DFT results

formula  case  theory  remark  tail tilt angle θ from the surface normal [degrees]
bare Pt(111)  ordered monolayer of the thiol C6H5F9S (R-SH → RS* + ½ H2, R = 1H,1H,2H,2H-perfluorohexyl), 3.75 molecules per nm², 1 per cell  rev-vdW-DF2  this kind of calculation missed its lab check; such tilts were far too large  37
clean Ni(111)  ordered monolayer of the phosphonic acid C11H25O3P (R-PO(OH)2 → RPO3H* + ½ H2, R = undecyl), 3.21 molecules/nm², 1 per cell  rev-vdW-DF2  this kind of calculation missed its lab check; such tilts were far too large  57